DFT results

| Compound | Space group | Method | Density of states within about 0.4 eV of the Fermi energy [states/eV per atom] |
|---|---|---|---|
| orthorhombic Ni4ZrSc2Si4 | Immm, No. 71 | rSCAN | 0.498 |